Calculated properties

- P63/mmc CaIn2P2(10-10) on R-3m TlSbTe2(10-11): r2SCAN+rVV10 work of separation (WoS) 0.46 J/m2, shortest distance across the interface 2.84 Å, interfacial dipole -0.82 eV
- MgB₇(001) deposited on BaBiO₃(001): r2SCAN+rVV10 work of separation (WoS) 4.01 J/m2, shortest distance across the interface 1.41 Å, interfacial dipole 1.99 eV
- Pnnm CuSe2(010) on R-3 CaPtF6(01-12): r2SCAN+rVV10 (remark: this method failed a lab check: work of separation) work of separation (WoS) 0.27 J/m2
- ScAlN₂(110) [wurtzite (10-10)] deposited on AlGaAs₂(100) [zincblende (110)]: r2SCAN+rVV10 work of separation (WoS) 1.26 J/m2, shortest distance across the interface 1.88 Å, interfacial dipole -1.65 eV
- NiSi(001) deposited on La₂SiO₅(101̄): r2SCAN+rVV10 (remark: this method failed a lab check: work of separation) work of separation (WoS) 1.27 J/m2
- NiAl(110) on GeO2(110) (rutile structure): r2SCAN+rVV10 (remark: this method failed its lab check) interfacial cleavage energy 1.43 J/m2, W_ad (capped at 2γ_metal) 1.43 J/m2, contact angle (CA) 107 degrees
- GeSb₂Te₄(0001) deposited on CaI₂(0001): r2SCAN+rVV10 work of separation (WoS) 0.21 J/m2, shortest distance across the interface 4.21 Å, interfacial dipole 0.18 eV
- Ni(111)/Ti-terminated CaTiO₃(010) stack: r2SCAN+rVV10 (remark: this method failed a lab check: a work of adhesion's change between two substrates) interfacial cleavage energy 1.65 J/m2, W_ad (capped at 2γ_metal) 1.65 J/m2, contact angle (CA) 109 degrees